First-principles data

PtIn5 (space group P21/m), (100) surface, film thickness 4.2 Å | BEEF-vdW (remark: doubtful: it includes the strain energy of another functional's geometry) | surface energy: 0.52 J/m^2
SrCuMnSe3 (space group Cmcm), (110) surface, film thickness 3.7 Å | HSE06 (remark: doubtful: it includes the strain energy of another functional's geometry) | surface energy: 0.35 J/m^2
KNaEuNbO5 (space group P4/nmm), (100) surface, film thickness 5.6 Å | MACE-MPA-0+D3(BJ) (machine-learned potential) | surface energy: 0.95 J/m^2
CoGe (space group Pnma), (100) surface, 5.4 Å film | HSE06 (remark: doubtful: it includes the strain energy of another functional's geometry) | surface energy: 0.80 J/m^2
Pt2GeBi (space group Pbcm), (010) surface, film thickness 10.9 Å | r2SCAN | surface energy: 0.73 J/m^2
Ir6Al2B (space group Fm-3m), (111) surface, film thickness 9.1 Å | r2SCAN+rVV10 | surface energy: 2.75 J/m^2
CsRbTe3 (space group Cmc21), (110) surface, 6.8 Å film | PET-OMat-S (machine-learned potential) | surface energy: 0.10 J/m^2
Mg3YCu3 (space group P63/m), (0001) surface, film thickness 4.4 Å | HISS (remark: doubtful: it includes the strain energy of another functional's geometry) | surface energy: 1.05 J/m^2
Cd2ZnSe3 (space group Cmc21), (110) surface, film thickness 4.1 Å | PBEsol+D3 (remark: doubtful: it includes the strain energy of another functional's geometry) | surface energy: 0.50 J/m^2
Hf2CSe (space group P63/mmc), (11-20) surface, 5.1 Å film | r2SCAN | surface energy: 2.22 J/m^2
YZn3 (space group Pnma), (001) surface, film thickness 14.9 Å | HSE06 (remark: doubtful: it includes the strain energy of another functional's geometry) | surface energy: 1.25 J/m^2
CoMnS3 (space group P21/m), (100) surface, 17.0 Å film | PBEsol | surface energy: 0.81 J/m^2